an SnS-type monolayer of SiGeTe2 (Si and Te above, Ge and Te below), relaxed from a polar start by r²SCAN+rVV10 (remark: not checked against measurements; another form is lower than the polar one) => shortest germanium–tellurium distance for 5-coordinate germanium 2.70 angstrom, longest Ge-Te distance for 5-coordinate Ge 3.26 angstrom, shortest silicon–tellurium distance for 5-coordinate silicon 2.64 angstrom, longest Si-Te distance for 5-coordinate Si 3.32 angstrom
a-InGaZnO (In:Ga:Zn = 10:1:1), Zn atom (bonded to 4 O; 2.95 Å from the defect) at interstitial H (charge -1; as a hydroxyl; nearest metals In at 2.6 Å, In at 2.6 Å, In at 2.8 Å, In at 2.9 Å and Zn at 2.9 Å) by r2SCAN (remark: such values missed their lab check; a learned potential made the glass; metals trap two of the electrons, and in HSE06 such forms are almost never as stable as charge +1; includes a lasting rearrangement of the glass) => C_Q (e²qQ/h) of ⁶⁷Zn 29.0 MHz, electric field gradient asymmetry parameter 0.29
pristine Ru(0001), ordered monolayer of the sulfonic acid C10H5F17O3S (R-SO3H → RSO3* + ½ H2, R = 1H,1H,2H,2H-perfluorodecyl), 2.27 molecules per nm², 1 per cell by rev-vdW-DF2 => number of gauche defects in the tails 0 per cell, average number of bonds to the surface 3 per molecule, average length of the bonds between the molecule's oxygen and surface ruthenium 2.23 angstrom
bare, unpassivated (-111) surface of the monoclinic polymorph of HfO2, surface Hf atom (bonded to 6 O and H; 1.4 Å below the adsorbate-free surface's top heavy atom; one of 3 alike) beside intact adsorbed Si2H6, coverage 0.76 per nm² by r²SCAN+rVV10 (remark: at best metastable, as a reacted form is lower) => minimum Hf–O bond length 2.09 angstrom, longest Hf–O bond length 2.15 angstrom, d_Hf-H 2.17 angstrom